First-principles data

Within SevenNet-l3i5+D3(BJ) (machine-learned potential), CdZn4Te5 [R3m] is found to have a C44 of 14.23 GPa.